First-principles data

## indium(III) nitride (InN), (110)-oriented film, about 11 Å thick, with B for the outermost In
PBEsol results
electron affinity: 5.88 eV

## lead hafnium sulfide PbHfS$_3$ (No. 62), (010) facet, 3.8 Å film
PBE results
electron affinity: 4.10 eV